| crystal | space group | functional | theoretical density [g/cm^3] | energy relative to the most stable decomposition products [meV/atom] | cohesive energy Ec [eV/atom] |
|---|---|---|---|---|---|
| KHCO2 | Imm2 | r2SCAN meta-GGA | 1.81 | 113 | 4.66 |